Q: What does B3LYP-D4/C-PCM with 12 explicit outer waters give for the C2HF3O2 molecule in water (singlet, protonated at carboxyl O; ligand, in any protonation state: trifluoroacetate) (remark: a species often fell apart among outer waters)?
A: The number of H-bonds donated by the solute to the outer waters is 1 and the number of H-bonds accepted from outer-shell waters is 2.